DD-RSH-CAM predicts that Co at the Al position (CoAl) in rhombohedral aluminium trifluoride (remark: this charge state isn't settled) has a shortest Co–F bond length, q = +2 of 1.78 Å, a Δr(Co) from the lattice site, q = +2 of 0.39 Å, a shortest Co–F bond length, q = 0 of 1.85 Å, a Δr(Co) from the lattice site, q = 0 of 0.00 Å, a shortest Co–F bond length, q = -1 of 1.96 Å and a Δr(Co) from the lattice site, q = -1 of 0.00 Å.